Simulation summary

Formula  Space group  measured  Functional  Remark  Result
rhombohedral Be3GeLi2  R-3m  -  r²SCAN  -  magnetic moment 0.00 μB per atom
BaCdSb2  I4/mmm  -  r²SCAN, for the best-conducting or the mean polarisation  -  energy of the lowest plasmon for the best-conducting or the mean polarisation 1.58 eV
tetragonal GeMoSi  I4mm  -  r²SCAN+rVV10  -  volume 14.1 Å³ per atom
orthorhombic Li10O15Si3Ti2  Cmc2_1  -  HSE06  -  calculated least direct gap 5.66 eV
rhombohedral HKTe  R3m  -  r²SCAN+rVV10  -  density 3.10 g/cm³; energy above competing phases 53 meV/atom; cohesive energy 2.55 eV/atom
monoclinic Li2Ni2O5Ti  C2  -  r²SCAN+U  -  density 4.87 g/cm³; energy above competing phases 15 meV/atom
hexagonal Sb2TcZr6  P-62m  -  PBEsol  -  magnetic moment 0.00 μB per atom
tetragonal ScSi2Y2  P4/mbm  -  r²SCAN  -  largest atomic moment 0.18 μB; magnetisation 0.06 T; size of the spin polarisation at Fermi level 14 %
tetragonal F2GeS  I-4m2  -  an optimally tuned hybrid (PBE-based)  -  tuned share of exact exchange at short range 25.7 %; spread of the Wannier function that it's tuned on 1.35 Å²
CrB-type BNb  Cmcm  -  phonons alone in r²SCAN, at 300 K  -  mean free path of electrons at 300 K in r2SCAN 16.2 nm
tetragonal Ag12O5  P-42m  -  a learned potential, on a structure that the potential relaxed and DFT didn't  -  volume by a learned potential, on a structure that it relaxed and DFT didn't 17.20 Å³ per atom; formation energy by a learned potential, on a structure that it relaxed and DFT didn't -0.046 eV per atom; energy above rivals by a learned potential, on a structure that it relaxed and DFT didn't 27 meV per atom
Ba4Hg2Te3  P-3m1  -  r²SCAN+rVV10  -  width of the hyperbolic range of photon energy 0.26 eV; chroma C* 4; lightness L* 58; redness a* -1; yellowness b* -4; least plasma energy over polarisations 0.37 eV
monoclinic BiLi5O5  C2/m  -  r²SCAN  -  formation energy -1.77 eV per atom
cubic PPdS  P2_13  PPdS (Pbcn): optical gap 1.38 eV (single crystal, 298 K, optical transmission)  r²SCAN  -  calculated band gap 0.00 eV
Ba2ZrTiO6  P4mm  -  HSE06  -  calculated least direct gap 4.02 eV; density 6.12 g/cm³
hexagonal CaNi2P2Sr  P-6m2  -  r²SCAN  -  phonon-limited resistivity at 300 K along the best direction 12.06 μΩ cm; ratio of the highest to the lowest resistivity by direction 27.14; phonon-limited resistivity at 77 K by Ziman's formula in r2SCAN 2.22 μΩ cm; rise of the phonon-limited resistivity with temperature at 300 K in r2SCAN 0.38 % per K; Drude lifetime of the electrons at 300 K in r2SCAN 12.9 fs; plasma energy in r2SCAN 4.61 eV
hexagonal ordered K0.5Li1.5Bi  P6_3/mmc  -  r²SCAN  -  density 4.81 g/cm³; energy above competing phases 77 meV/atom; cohesive energy 2.20 eV/atom; states at Fermi level 0.22 per eV per atom
orthorhombic F9RbZr2  Pnma  -  r²SCAN, of the electrons alone, at long wavelengths  -  refractive index 1.648; birefringence 0.070
orthorhombic Cd(HCO2)(OH)  Pmn2_1  -  r²SCAN, of the electrons alone, at long wavelengths  -  refractive index 1.712; birefringence 0.145
monoclinic F3H2O  C2  -  the Bethe-Salpeter equation for an X-ray absorption spectrum (on r²SCAN's bands)  -  cross-section at the first peak of the O K edge by the Bethe-Salpeter equation 7.007 Mb
rhombohedral CaSe2Y  R-3m  -  r²SCAN  -  volume 24.7 Å³ per atom
rhombohedral BTh2  R-3m  -  r²SCAN  -  density 9.92 g/cm³; energy above competing phases 201 meV/atom; cohesive energy 6.10 eV/atom; states at Fermi level 1.14 per eV per atom
WTe2  P63/mmc  -  HSE06+D3  without LO-TO splitting  highest zone-center phonon 264 cm⁻¹
Zn3SbBr3  Pm  -  HSE06  -  calculated band gap 1.53 eV
tetragonal CIrY  P4_2/mmc  -  LDA  -  formation energy -0.52 eV per atom
tetragonal IN2Th2  I4/mmm  -  r²SCAN  -  magnetic moment 0.20 μB per atom
tetragonal LiO2Ti  I4_1/amd  LiO2Ti (Fm-3m): density 3.8 g/cm³ (powder, cubic, disordered Li and Ti)  PBEsol  -  density 4.25 g/cm³; states at Fermi level 0.29 per eV per atom
monoclinic KP2SbSe6  P2_1  -  r²SCAN+rVV10  -  calculated band gap 1.91 eV
orthorhombic HNSr  Pnma  -  DD-r²SCANH with spin-orbit coupling  -  excess of the least direct gap over the band gap by DD-r2SCANH 0.00 eV
trigonal AsCuIY  P-3m1  -  a calculation of effective masses (r²SCAN on HSE06's structure, without spin-orbit coupling)  or more  electron mass in the heaviest direction 50 mₑ
orthorhombic B4PaThW2  Pmn2_1  -  r²SCAN, from the Fermi surface  -  mean plasma frequency 2.38 eV
SrIn2C4  P6/mmm  -  r²SCAN+rVV10  -  width of the hyperbolic range of photon energy 0.00 eV; chroma C* 10; lightness L* 77; redness a* -6; yellowness b* -8; least plasma energy over polarisations 1.44 eV